Computed values

LAK on r²SCAN geometries run on InGaZnO4 (amorphous, low density, 5.24 g/cm³), Ga atom (bonded to 4 O; 3.98 Å from the defect) at interstitial H (charge -1; as a hydroxyl; nearest metals Zn at 2.4 Å, Zn at 2.5 Å, Zn at 2.6 Å, In at 3.1 Å and Ga at 3.3 Å) (remark: such values missed their lab check; a learned potential made the glass; metals trap two of the electrons, and in HSE06 such forms are almost never as stable as charge +1; includes a lasting rearrangement of the glass) finished: NQCC C_Q for Ga-71 = 22.8 MHz
LAK on r²SCAN geometries run on a-Ga2O3, Ga atom (bonded to 4 O at 1.79 to 1.89 Å), undefected host, quenched structure no. 2 (remark: such values missed their lab check; a learned potential made the glass; the sign means little, as η is near 1) finished: NQCC C_Q for Ga-71 = 14.0 MHz